Within sX-LDA, HfPtO4 in Cmmm, orthorhombic (initial symmetry P2/m) (remark: doubtful: it includes the strain energy of another functional's geometry) is found to have a ΔE relative to I41md of -18.85 meV/atom.